Simulation summary

Q: What does r²SCAN ΔSCF give for a Cu–Ba defect pair (Cuᵢ–Ba_Hf) in baddeleyite-type HfO₂ (charge -1, atom: Ba with 7 O at 2.36 to 2.62 Å and 1 Cu at 3.00 Å, part of the defect) (remark: such values missed their lab check, which had only other elements)?
A: The core-level Ba 3d binding-energy shift (relative to Ba on Hf's site at charge -2) is 0.30 eV, the initial-state part of the Ba 3d shift (relative to Ba on Hf's site at charge -2) is 0.34 eV and the final-state (screening) part of the Ba 3d shift (relative to Ba on Hf's site at charge -2) is -0.04 eV.